{"formula": "Ga₂InAu₂", "sg": "P6₃/mmc", "xc": "DFT (r2SCAN)", "intraband plasma frequency Ωp [eV]": 6.6, "r.m.s. band velocity at the Fermi level [×10⁶ m/s]": 1.03, "spin-summed Fermi-level DOS [per eV per atom]": 0.32, "λe-ph": 0.46, "transport EPC parameter": 0.43, "phonon energy at which the cumulative transport electron-phonon coupling reaches half its total [meV]": 8.0}
{"formula": "Al₂MnSe₂S₂", "sg": "C2", "case": "at 300 K", "xc": "DFT (r2SCAN)", "grain-interior phonon thermal conductivity parallel to a at 100 nm grain size [W m⁻¹ K⁻¹]": 3.5, "κL along b in a single 100 nm grain [W m⁻¹ K⁻¹]": 4.3, "lattice thermal conductivity along the c axis within a single 100 nm grain [W m⁻¹ K⁻¹]": 3.6}
{"formula": "SnCa", "sg": "Cmcm", "xc": "DFT (r2SCAN)", "Ca RMS displacement per axis at 0 K [Å]": 0.056, "Sn RMS displacement per axis at 0 K [Å]": 0.041}
{"formula": "NaCa2IO6", "sg": "P21/c", "xc": "DFT (r2SCAN)", "rms vibrational amplitude of Na in the a direction at 298 K [Å]": 0.098, "rms displacement of Na along the b axis at 298 K [Å]": 0.091, "rms thermal displacement of Na atoms parallel to c at 298 K [Å]": 0.092, "rms vibrational amplitude of Ca in the a direction at 298 K [Å]": 0.087, "rms displacement of Ca along the b axis at 298 K [Å]": 0.081, "rms thermal displacement of Ca atoms parallel to c at 298 K [Å]": 0.094}